Simulation summary

crystal; space group; functional; remark; result
monoclinic ReMn3B4; Pm; r2SCAN; -; volume 9 Å³/atom
ZrP2S6; P42/m; r2SCAN+D4; -; "energy release (−ΔE) on reactive uptake of O2 6.63 eV per molecule; O2 uptake by weight in the first reaction step 4.0 %"
alpha-NaAlO2; R-3m; r2SCAN; -; "Debye average elastic wave velocity (vm) 5.96 km s⁻¹; fastest elastic wave speed in any crystal direction 9.89 km s⁻¹; speed of the slowest acoustic mode in its slowest direction 4.67 km s⁻¹; characteristic acoustic impedance of the polycrystalline material 32.6 MRayl; amorphous limit of the lattice thermal conductivity at 300 K from the Cahill model 1.67 W/(m K)"
ScIr5Zn4; C2/m; r2SCAN; -; magnetic moment per atom 0.0 μB per atom
CaPt6B2; Cmcm; PBE; -; magnetic moment per atom 0.0 μB per atom
tetragonal ThI2Cl2; I4122; PBE; -; volume 46 Å³/atom
tetragonal Sr3VO5; P4/mmm; r2SCAN+U+rVV10; -; volume 14 Å³/atom
triclinic Li3Tl3Gd2F12; P1; r2SCAN+rVV10; -; ΔEf -3.2 eV per atom
monoclinic KCuThSe3; P21/m; r2SCAN; -; volume 29 Å³/atom
LiCuFe2Se4; Pc; r2SCAN+rVV10; -; ΔEf -0.5 eV per atom
tetragonal Na3FeN2; P42/mnm; r2SCAN; -; "crystallographic density Dx 2.52 g/cc; formation energy ΔEcp relative to the most competing phases 183 meV/atom; cohesive energy 2.87 eV per atom"
cubic MgMo2O4; Fd-3m; a test of r2SCAN+U's magnetic order (no splitting calculated); -; HSE06-calculated average altermagnetic (AM) splitting of opposite-spin bands 0.000 eV
Cs2LiAlF6; P4/mmm; HSE06; -; calculated minimum vertical gap between the valence and conduction bands 8.96 eV
SrNi4O8; R-3m; r2SCAN+U; -; volume 13 Å³/atom
triclinic Na2UF6; P-1; r2SCAN+U; the magnetic order is undecided; magnetic moment per atom 0.2 μB per atom
hexagonal Ca; P6/mmm; r2SCAN; -; ΔEf 0.1 eV per atom